Calculated properties

- BaMgPF in P4/nmm: DFT-r2SCAN crystallographic density Dx 3.97 g/cm³, signed distance to the hull of all other phases (positive above) -31 meV/atom, cohesive energy per atom 4.31 eV atom⁻¹
- Si31P2Se31S32 in P1: optB86b-vdW crystallographic density Dx 3.08 g/cm³, signed distance to the hull of all other phases (positive above) 30 meV/atom